* Sm3SbO3 (C2/m): HSE06 (remark: 4f levels left out) calculated band gap 1.05 eV
* SrLa12Ni6 (Im-3): r2SCAN calculated band gap 0.00 eV
* Ba2NiCuIn6 (R-3m): r2SCAN calculated band gap 0.00 eV
* Sc2MgZn16 (R3m): r2SCAN calculated band gap 0.00 eV